Co1 Ir1 O6 Sr3 (space group R-3c), neutral Sr-on-Co antisite (SrCo), 44-atom supercell, referenced to the pure elements / DFT (PBEsol) (remark: doubtful: the run may have ended in a false, metastable or unconverged electronic or spin state) / E_form: -3.42 eV
F6 Li2 Ti1 (space group P-31m), neutral vacant Li site (VLi), 27-atom supercell, referenced to the pure elements / DFT-LDA (remark: doubtful: it includes the strain energy of another functional's geometry) / E_form: 7.47 eV
Au1 In1 Y1 (space group P31m), neutral vacant Au site (VAu) (next to 6 In and 3 Y), 27-atom supercell, referenced to the pure elements / r2SCAN+SOC (remark: doubtful: it includes the strain energy of another functional's geometry) / E_form: 1.80 eV
Ag1 Pt6 Zr1 (space group P4/mmm), neutral Pt-on-Ag antisite (PtAg), 32-atom supercell, referenced to the pure elements / BEEF-vdW / E_form: -0.03 eV
Au5 Ca4 In1 (space group P4/mmm), neutral Au-on-Ca antisite (AuCa) (14-fold site), 40-atom supercell, referenced to the pure elements / r2SCAN meta-GGA / E_form: 1.58 eV
ordered Ba0.5Sr0.25Ca0.25 (space group P4mm), neutral Ba-on-Ca antisite (BaCa), 32-atom supercell, referenced to the pure elements / DFT (PBEsol) / E_form: -0.03 eV
Cu3 Ge4 La2 Pd1 (space group P-4m2), neutral Pd-on-Cu antisite (PdCu) (5-fold site), 30-atom supercell, referenced to the pure elements / r2SCAN+SOC (remark: doubtful: it includes the strain energy of another functional's geometry) / E_form: -0.81 eV
Ta7Mo (space group P-1), neutral C interstitial, 32-atom cell, Ta-rich / PET-MAD-S 1.6 (machine-learned potential) / E_form: -1.44 eV